First-principles data

| compound | symmetry | theory | CBM effective mass [m_e] |
|---|---|---|---|
| SrPbTeO6 | P312 | r²SCAN+rVV10 | 0.43 |